Computed values

With one-shot HSE06 on r²SCAN+rVV10 orbitals and geometries, we obtain for a free-standing (101)-oriented film of polar orthorhombic HfO2 (Pmn21, 6 cation layers thick) (indexed to lattice parameters 3.4, 5.1 and 3.8 Å, each 26 Å² cell with 1 additional F⁻ on the positive surface and an equal number of F on O sites of the negative surface) (remark: not checked against measurements) a polymorph energy of the bulk from which the slab was cut, measured from the monoclinic (P21/c) bulk of 136.2 meV per cation.
Calculations on a polar o-phase (Pca21) ZrO2 (111) film with 3 layers of metal ions and vacuum on both sides (polar axis: c, in-plane lattice: relaxed, areas: as cut, surfaces: bare, face labels: by as-cut polarization) with one-shot HSE06 on r²SCAN+rVV10 orbitals and geometries (remark: not checked against measurements) yield a polymorph energy of the bulk from which the slab was cut, measured from the monoclinic (P21/c) bulk of 62.4 meV per cation.
Calculations on a polar o-phase (Pca21) Hf0.5Zr0.5O2 (111) film with 5 layers of metal ions and vacuum on both sides (polar axis: c, ordering: alternate Hf and Zr planes, adsorbates per 45 Å²: 2 OH⁻ on positive face, 2 H⁺ on negative face) with r²SCAN on r²SCAN+rVV10 geometries (remark: not checked against measurements) yield a polymorph energy of the bulk from which the slab was cut, measured from the monoclinic (P21/c) bulk of 54.6 meV per cation.